DFT (PBE) predicts that the (100) surface plane of Pd$_{2}$LaSb$_{2}$ (P4/nmm) (4.7 Å thick layer) has a work function of 4.27 eV.

DFT (PBE) gives an ultrathin sheet of Bi$_{4}$Sb$_{2}$Se$_{6}$Te$_{3}$ a formation energy of -0.27 eV per atom.

AM05 predicts that the neutral Si vacancy ($\mathrm{V_{Si}}$) (site 3 of 3) in ordered Sn$_{0.25}$Ge$_{0.125}$Si$_{0.625}$ (Cm) (32-atom simulation cell) has a calculated gap between filled and empty levels of 0.000 eV.

PBE+D3(BJ) gives a sheet of MgZnCl4 (C2/m) (2 layers) (remark: doubtful) a hole mass (harmonic mean over directions) of 1.041 m_e.

HSE06 hybrid DFT predicts that the (001) surface plane of α-cristobalite SiO$_{2}$ (P4$_{3}$2$_{1}$2) (7.0 Å thick layer) has an electron affinity of 4.09 eV. When SiO2 (phase not stated) is measured, the electron affinity is 0.9 eV.

TPSS gives the neutral O vacancy ($\mathrm{V_{O}}$) (site 1 of 3) in ordered Hf$_{0.25}$Zr$_{0.75}$O$_{2}$ (Immm) (pure-element reservoirs, 24-atom supercell) (remark: doubtful: it includes the strain energy of another functional's geometry) a formation energy of 6.89 eV.

PBE+D3(BJ) predicts that a neutral Se-on-S antisite defect ($\mathrm{Se_{S}}$) in HfSSe (P3m1) (27-atom simulation cell) has a mean outward shift of the defect site's first shell of neighbours of 0.023 Å and a largest shift of a host atom of 0.023 Å.

revPBE predicts that the (110) surface plane of B2 RuHf (6.8 Å thick layer) (remark: doubtful: it includes the strain energy of another functional's geometry) has a surface energy of 2.16 J/m².